First-principles data

transition-state theory on r2SCAN+rVV10 predicts that the reaction GaCl3 → GaCl2* + Cl* at a full inhibitor layer of aniline (bound by aniline + OH* → C6H6N* + H2O; 4.5 per nm²), less one molecule per cell, on amorphous Al2O3 with 7.2 OH/nm² (1.11 nm² supercell, gas pressure 10 Pa) (remark: not checked against measurements; from a constrained structure, not a true saddle; one patch of a glass that a learned potential made; the slab has a lower form; the top may be a constrained point on the way into the layer; with estimated vibrations) has a log10 of the first-order pre-exponential factor for reaction of the adsorbed species in s⁻¹ at 250 °C of 13.5 and a log10 of the rate constant from the adsorbed state in s⁻¹ at 250 °C of 10.0.